First-principles data

* amorphous Al₂O₃ with 7.2 OH per 100 Å² of surface, butylsilane adsorbed, 1.11 nm² supercell: r²SCAN+rVV10 (remark: includes a surface proton's move; one patch of a glass that a learned potential made; the slab has a lower form) shortest distance from the molecule's H to the surface's Al 2.62 Å, net Bader charge of the adsorbed molecule 0.01 e